First-principles data

Task: estimate the r2SCAN molecular dynamics result for the recoil ejection of HfCl from the surface of a-HfO₂ with OH at 6.7 per nm², then chlorine-substituted (Cl for OH, 0.8 per nm²) (centre-of-mass kick of 14.72 eV on HfCl along the outward normal, anchored by 6 Hf-O bonds, Hf 2.19 Å under the highest atom, 1.19 nm² cell, 0 K, one trajectory, fragment defined as the kicked atoms plus attached ligands, excluding any that came off) (remark: may be off, as the trajectory didn't conserve energy well; a learned potential made the glass).
Answer: vertical rise of the escaping fragment at 14.8 fs 0.53 Å, vertical rise of the escaping fragment at 29.8 fs 1.00 Å, vertical rise of the escaping fragment at 47.8 fs 1.51 Å, vertical rise of the escaping fragment at 68.8 fs 2.04 Å, vertical rise of the escaping fragment at 88.3 fs 2.51 Å and vertical rise of the escaping fragment at 116.8 fs 3.02 Å

Q: What does r2SCAN give for a scandium dopant on a tantalum site (Sc_Ta) in N₅Ta₄ in I4/m?
A: The Bader charge on Sc is 1.81 e, the magnetic moment on the Sc atom is 0 μB, the Ω_rel is 1.9 Å³ and the nearest Sc–N separation is 2.14 Å.

Q: What does r2SCAN on HSE06 geometries give for C on O's site next to W on Hf's site in HfZrO4 in Pc (polar orthorhombic phase, Hf and Zr in alternate (001) planes, charge +1, spin 1/2, on the O site with 2 Hf and 1 Zr at a mean 2.11 Å, about C1 symmetry, nucleus: Zr with 6 O at 2.03 to 2.26 Å and 1 C at 2.36 Å, 2.36 Å from the atom with the most spin) (remark: hardly checked against measurements for such a metal; this charge is never the stable one; the isotropic part is numerically unsure by about 3 MHz; the isotropic part lacks core polarization; in a test radical the isotropic part was over 25% off the all-electron value)?
A: The isotropic component of the ⁹¹Zr hyperfine tensor is 5.50 MHz.

Task: estimate the RPBE on rescaled r2SCAN geometries result for a free-standing 1.45 nm thick (010) film of PtSi in Pnma (8 atomic layers) (remark: this method missed its lab check on elements' work functions).
Answer: work function 4.78 eV

Q: What does ωB97M-V//ωB97X-D3(BJ) give for electron-impact dissociative ionization of gaseous Pt(NH₂)(acac) to Pt(NH₂)⁺ and neutral acac, with 2 electrons leaving (acac: acetylacetonato) (remark: not checked against measurements)?
A: The thermochemical onset at 0 K is 11.77 eV.

Q: What does r2SCAN give for B diffusion along the coincidence interface of Rh(111) with bcc Ta(110) (domain matching at 6:5 surface unit cells, 19.5° twist, Ta carrying strains of -0.4% and -2.4%) (remark: this method missed its lab check; an idealized interface)?
A: The segregation energy from the energetically most favorable site in bulk rhodium (negative if exothermic) is -0.25 eV.

Q: What does r2SCAN give for O at an interstitial site in amorphous In-Ga-Zn oxide (In:Ga:Zn = 1:3:2 at. ratio) (where the defect of charge 0 is a peroxide species, each O coordinated to Ga and Zn, the first at 1.92 and 2.12 Å, the second at 1.89 and 2.00 Å, respectively) (remark: a learned potential made the glass; not checked against measurements, and a related check on crystals missed; a single hole may be bound too weakly; one site in one model; includes a lasting rearrangement of the glass)?
A: The effective Hubbard correlation energy U of the defect is -0.55 eV.

Task: estimate the RPBE//r2SCAN+rVV10 result for the etch step (*O)SiF3 + CHF3(g) → *OCHF2 + SiF4(g) (CHF3 breaking the last Si-O back bond; once the site has reacted with 1 HF) on α-quartz SiO2(0001) with 9.7 F per nm² (1.44 nm² cell) (remark: not checked against measurements).
Answer: energy of reaction for infinitely separated reactants and products -0.13 eV

Q: What does r2SCAN give for an O atom (bonded to 3 In and 1 Ga at 2.04 to 2.35 Å) in In-Ga-O in the amorphous phase (In:Ga at. ratio 2:1) (melt-quench model no. 4, without defects) (remark: such values missed their lab check; a learned potential made the glass)?
A: The nuclear quadrupole coupling constant C_Q of ¹⁷O is -1.73 MHz and the η_Q is 0.63.

Q: What does transition-state theory on r2SCAN+rVV10 with PBEsol's prefactor give for an isolated platinum adatom on the (111) surface of rhodium subjected to 3% tensile biaxial strain (remark: not checked against measurements; the slab's magnetism may be an artefact; only a scale, as the barrier is under 3 kT)?
A: The jump rate per path along the easiest diffusion direction at 400 °C is 9.3e+10 s⁻¹.

Task: estimate the r2SCAN result for pentatungsten trisilicide in I4/mcm (W₅Si₃-type phase, under pure shear stress on (110) along [001]).
Answer: E_strain at shear strain γ = 1.4% 1.0 meV/atom, E_strain at shear strain γ = 3.5% 6.2 meV/atom, E_strain at shear strain γ = 7% 24.6 meV/atom, E_strain at shear strain γ = 10.5% 54.0 meV/atom, E_strain at shear strain γ = 14% 92.5 meV/atom and E_strain at shear strain γ = 17.5% 136.1 meV/atom

Task: estimate the DD-r2SCAN result for a gallium dopant on a tin site (Ga_Sn) in cassiterite (tin dioxide) (net spin moment: 1 μB for charge 0, 0 μB for charge -1) (remark: such values missed their lab check).
Answer: emission bandwidth at 0 K for electron capture by a center of charge 0 0.54 eV